| Formula | Symmetry | Method | Remark | Energy of mixing from TaAsSe and NbAsSe in the Immm structure [meV/atom] |
|---|---|---|---|---|
| TaNbAs2Se2 | C2/c | DFT (LDA) | doubtful: it includes the strain energy of another functional's geometry | -2.109 |